First-principles data

At the DFT-r2SCAN level, Sr replacing Hf (4-fold site) in Hf₃Ge₂ in P4/mbm (1/18 substitution) shows a cell length a of 7.199 Å, a c lattice constant of 3.704 Å, an average bond length at the dopant site (4 nearest neighbors) of 2.891 Å and a relative change in volume per atom of 2.431 %. According to DFT-r2SCAN, Sr replacing Y in ZnAgYLa in P4mm (1/8 substitution) has a ΔE_sub of 0.56 eV. At the DFT-PBEsol level, a neutral vacancy on the Ca sublattice (12-fold site) in Mn₂Cu₂Ca₃As₄ in P-3m1 (supercell of 33 atoms) shows a DOS within ~0.4 eV of EF of 0.282 states/eV per atom, a net magnetic moment of the simulation cell (spin only) of 0.000 μ_B and a maximum local spin moment of 3.410 μ_B. According to PET-OMat-S (machine-learned potential), Cd substituting for Ga in Cu2InGaSe4 in I-42m (1 in 4) has a ΔE_sub of 0.35 eV.